Simulation summary

intermetallic Ba6Rh2Ag (C2/m)
functional: r2SCAN
average Bader charge of Ba: 0.88 e
average Bader charge of Rh: -1.84 e
average Bader charge of Ag: -1.58 e

Li2PbI4 (lithium lead iodide) (C2/m)
functional: r2SCAN+rVV10
average Bader charge of Li: 0.90 e
average Bader charge of Pb: 1.02 e
average Bader charge of I: -0.71 e

MoSb2S (C2/m)
functional: r2SCAN
average Bader charge of Mo: 0.88 e
average Bader charge of Sb: -0.05 e
average Bader charge of S: -0.78 e

FrBO2 (R-3c)
functional: r2SCAN
average Bader charge of Fr: 0.89 e
average Bader charge of B: 2.40 e
average Bader charge of O: -1.64 e

PbTh(AsO4)2 (C2/m)
functional: r2SCAN
average Bader charge of Pb: 1.56 e
average Bader charge of Th: 2.90 e
average Bader charge of As: 2.83 e
average Bader charge of O: -1.26 e

intermetallic Sr4Pt2Ag (R-3m)
functional: r2SCAN
average Bader charge of Sr: 1.27 e
average Bader charge of Pt: -2.08 e
average Bader charge of Ag: -0.91 e

Co2O3 (dicobalt trioxide) (Pbcn)
functional: r2SCAN+U
average Bader charge of Co: 1.51 e
average Bader charge of O: -1.01 e

Cu3Au4Ga2 (C2/m)
functional: r2SCAN
average Bader charge of Cu: 0.26 e
average Bader charge of Au: -0.51 e
average Bader charge of Ga: 0.63 e

Sc2HfGe2 (scandium hafnium germanide) (P4/mbm)
functional: r2SCAN
average Bader charge of Sc: 1.48 e
average Bader charge of Hf: 0.68 e
average Bader charge of Ge: -1.82 e

C15H13NO4 (P-1)
functional: r2SCAN+rVV10
average Bader charge of C: 0.18 e
average Bader charge of H: 0.27 e
average Bader charge of O: -1.23 e
average Bader charge of N: -1.35 e

Li5VO4 (lithium vanadium oxide) (P-1)
functional: r2SCAN+U
average Bader charge of Li: 0.87 e
average Bader charge of V: 1.87 e
average Bader charge of O: -1.56 e

Y2Cu5Ga3 (Ibam)
functional: r2SCAN
average Bader charge of Y: 1.75 e
average Bader charge of Cu: -0.53 e
average Bader charge of Ga: -0.29 e